ErGd2Ni11B4 (P6/mmm) was studied in PBE+U, where its unit-cell parameter a equals 4.978 Å and its cell length c equals 10.08 Å.
Hf3Zr5N8 (P-6m2) (-0.75% uniaxial strain along [0001]) was studied in r²SCAN, where its cell volume per atom equals 11.8 A^3/atom.